When the Ti-H pair (Ti<sub>Al</sub>–H<sub>i</sub>) in wurtzite aluminum nitride in P6<sub>3</sub>mc, hexagonal (charge +1, spin 1/2, about Cs symmetry, nucleus: Al with 4 N at 1.86 to 1.98 Å and 1 H at 2.08 Å, 3.07 Å from the atom with the most spin) is calculated with HSE06 (remark: this charge is never the stable one; the isotropic part lacks core polarization), the ²⁷Al principal hyperfine constant A<sub>ii</sub> (smallest in magnitude) is 6.86 MHz, the principal ²⁷Al hyperfine coupling of second-largest magnitude is 7.57 MHz and the largest-magnitude principal value of the ²⁷Al hyperfine tensor is 8.69 MHz. We ran HSE06 on the C-Y pair (C<sub>O</sub>–Y<sub>Al</sub>) in alpha-alumina in R-3c, rhombohedral (charge +1, spin 1/2, about C1 symmetry, nucleus: Al with 5 O at 1.86 to 1.99 Å and 1 C at 2.10 Å, 2.1 Å from the atom with the most spin) (remark: a lower, rearranged state exists; the isotropic part lacks core polarization) and found that its ²⁷Al principal hyperfine constant A<sub>ii</sub> (smallest in magnitude) is 31.4 MHz, its principal ²⁷Al hyperfine coupling of second-largest magnitude is 31.9 MHz and its largest-magnitude principal value of the ²⁷Al hyperfine tensor is 51.8 MHz.